Simulation summary

formula; system; theory; remark; result
a free-standing (010) film of 4 cation layers cut from monoclinic (P21/c) Hf0.5Zr0.5O2; Hf and Zr in alternate planes, bare; HSE06 on r2SCAN+rVV10 geometries; "not checked against measurements; the film left that phase as it relaxed, and what it became depends on the search; the k-mesh can miss a band edge"; "mean IE of the two faces 9.13 eV; electron affinity referenced to the mean vacuum level of the two surfaces 3.66 eV; theoretical VBM–CBM gap (counting any surface states) 5.47 eV"
vacuum-separated HfO₂ (110) slab containing 6 cation planes and constructed from the tetragonal structure (space group P42/nmc); indexed in a 3.6 × 3.6 × 5.2 Å basis, double-sided replacement of oxygen with NH, 2 per side per 26 Å² cell; r2SCAN+rVV10; "the same calculation in HSE06 missed its lab check; it may have no barrier to the lower form; sensitive to the arrangement of H; only metastable; the k-mesh can miss a band edge"; mean bulk-based ionization potential (IP) of the top and bottom surfaces 6.55 eV